DFT results

formula	space group	case	functional	result	lab value
K3Co4O8	P-4	-	r2SCAN+U	ρ_calc 3.33 g/cc	-
scandium aluminum silicide (Sc3Al6Si2)	No. 12	-	PBE	ρ_calc 3.06 g/cc; cohesive energy per atom 4.30 eV/atom; D(E_F) 0.37 per eV per atom	-
LuMn4Ge2	P42/mnm	-	r²SCAN	ρ_calc 7.77 g/cc; energy above the convex hull of competing phases -36 meV atom⁻¹; cohesive energy per atom 3.98 eV/atom; D(E_F) 0.49 per eV per atom	-
NaTmO2	R-3m	-	r²SCAN	ρ_calc 7.07 g/cc; energy above the convex hull of competing phases -132 meV atom⁻¹	-
lutetium copper sulfide (LuCu5S4)	No. 15	-	r²SCAN	ρ_calc 6.25 g/cc; cohesive energy per atom 4.28 eV/atom	LuCu5S4 (hexagonal Cu5RTe4 type): density 5.6 g/cm³ (X-ray density)
cesium barium fluoride (Cs2BaF4)	No. 62	-	r2SCAN+rVV10	ρ_calc 4.34 g/cc; cohesive energy per atom 4.33 eV/atom	-
potassium molybdenum bromide (K2MoBr4)	No. 123	-	r2SCAN+U	ρ_calc 3.31 g/cc; energy above the convex hull of competing phases 51 meV atom⁻¹	-
calcium palladium hydride (CaPdH2)	No. 123	-	PBE	ρ_calc 5.03 g/cc; energy above the convex hull of competing phases 3 meV atom⁻¹; cohesive energy per atom 3.09 eV/atom; D(E_F) 0.26 per eV per atom	-
Lu3Zr3B2S4	P-3m1	no spin	PBE	ρ_calc 7.39 g/cc; cohesive energy per atom 6.03 eV/atom; D(E_F) 0.42 per eV per atom	-
potassium hexachloroniobate(V) (KNbCl6)	No. 9	-	r2SCAN+rVV10	ρ_calc 2.44 g/cc; cohesive energy per atom 3.70 eV/atom	-
potassium lead oxide (K4PbO4)	No. 2	-	PBE	ρ_calc 3.61 g/cc; energy above the convex hull of competing phases -84 meV atom⁻¹; cohesive energy per atom 3.37 eV/atom	-
nitrate radical (NO3)	No. 67	-	r2SCAN+D4	ρ_calc 1.71 g/cc; energy above the convex hull of competing phases 182 meV atom⁻¹	-
BaNi2Si4	I4/mmm	-	r²SCAN	ρ_calc 4.52 g/cc; energy above the convex hull of competing phases 160 meV atom⁻¹; cohesive energy per atom 4.59 eV/atom; D(E_F) 0.48 per eV per atom	-
lithium vanadium molybdenum chloride (LiVMoCl6)	No. 149	-	r2SCAN+U+rVV10	ρ_calc 3.00 g/cc	-
cubic Laves phase Be2Ta	-	-	PBE	ρ_calc 9.53 g/cc; energy above the convex hull of competing phases 33 meV atom⁻¹; cohesive energy per atom 5.39 eV/atom; D(E_F) 0.52 per eV per atom	density 9.577 g/cm³ (X-ray density)
BaAg2Se2	P-3m1	-	r2SCAN+rVV10	ρ_calc 6.48 g/cc; cohesive energy per atom 3.82 eV/atom	-
cesium gold fluoride (Cs3AuF6)	No. 87	-	r2SCAN+rVV10	ρ_calc 5.41 g/cc; energy above the convex hull of competing phases 18 meV atom⁻¹; cohesive energy per atom 3.49 eV/atom	-
calcium palladium fluoride (CaPdF4)	No. 140	-	r2SCAN+rVV10	ρ_calc 4.66 g/cc; energy above the convex hull of competing phases 12 meV atom⁻¹; cohesive energy per atom 4.55 eV/atom	density 4.59 g/cm³ (KBrF4 type, pycnometry)
norsethite barium magnesium carbonate	No. 167	-	r²SCAN	ρ_calc 3.83 g/cc; energy above the convex hull of competing phases 1 meV atom⁻¹; cohesive energy per atom 5.93 eV/atom	BaMg(CO3)2 (norsethite, R32): density 3.837 g/cm³ (single crystal, natural)
Fe-Ni compound Fe3Ni	No. 166	-	r²SCAN	ρ_calc 8.16 g/cc; energy above the convex hull of competing phases 20 meV atom⁻¹; cohesive energy per atom 4.71 eV/atom; D(E_F) 0.52 per eV per atom	-
cerium ruthenium boride (CeRuB2)	No. 62	-	r²SCAN	ρ_calc 8.52 g/cc; cohesive energy per atom 6.28 eV/atom; D(E_F) 0.21 per eV per atom	-
copper chromium fluoride (CuCrF6)	No. 163	-	r2SCAN+U	ρ_calc 4.48 g/cc; energy above the convex hull of competing phases 19 meV atom⁻¹	-
La-Co-Bi compound La6CoBi2	No. 14	-	r²SCAN	ρ_calc 7.08 g/cc; cohesive energy per atom 4.25 eV/atom; D(E_F) 0.54 per eV per atom	-
tavorite iron fluorosulfate	No. 15	-	r2SCAN+U	ρ_calc 3.30 g/cc; energy above the convex hull of competing phases -5 meV atom⁻¹	-